Within SG4, ordered SrSe0.5Te0.5 (space group No. 123) is found to have a formation enthalpy of -1.80 eV atom⁻¹.
NbRuRhCu (space group No. 47) was studied in SCAN, where its formation enthalpy equals -0.27 eV atom⁻¹.
Within GAM, Lu3SeS2 (space group No. 164) is found to have a formation enthalpy of -1.11 eV atom⁻¹.
Within HSE06, Ti8Mo2NiPd (space group No. 139) (remark: doubtful: it includes the strain energy of another functional's geometry) is found to have a formation enthalpy of -0.14 eV atom⁻¹.
Y4In2O (space group No. 139) was studied in r²SCAN, where its formation enthalpy equals -1.32 eV atom⁻¹.
ordered Cd0.8Hg0.2Se (space group No. 119) was studied in PET-OMat-S (machine-learned potential), where its formation enthalpy equals -0.54 eV atom⁻¹.
Within r2SCAN+SOC, Pd3Sn (space group No. 59) (remark: doubtful: it includes the strain energy of another functional's geometry) is found to have a formation enthalpy of -0.48 eV atom⁻¹.
Y3PdAl3Si2 (space group No. 189) was studied in HSE06, where its formation enthalpy equals -0.91 eV atom⁻¹.
Within GGA-PBEsol, ThOF2 (space group Pmmn) is found to have a formation enthalpy of -3.94 eV atom⁻¹. In experiments on ThOF2 (phase not stated), the formation enthalpy is -401 kcal/mol (298 K).
Fe2C (space group No. 140) was studied in SevenNet-l3i5 (machine-learned potential), where its formation enthalpy equals 0.17 eV atom⁻¹. Experiment gives Fe2C (phase not stated) a formation enthalpy of 20.6 kJ/mol (298 K).
Sr2Zn3Ge (space group No. 166) was studied in r²SCAN, where its formation enthalpy equals -0.27 eV atom⁻¹.
PdAuNiIn (space group No. 47) was studied in PET-OMat-S (machine-learned potential), where its formation enthalpy equals -0.25 eV atom⁻¹.
Within SOGGA, Ti2NbN3 (space group No. 139) is found to have a formation enthalpy of -1.71 eV atom⁻¹.
Within SevenNet-0 (machine-learned potential), Ba2PtCu (space group R3m) is found to have a formation enthalpy of -0.59 eV atom⁻¹.
Ba2BN2Cl (space group No. 166) was studied in r²SCAN, where its formation enthalpy equals -1.71 eV atom⁻¹.
NaAlS2 (space group No. 15) was studied in HSE06, where its formation enthalpy equals -1.33 eV atom⁻¹.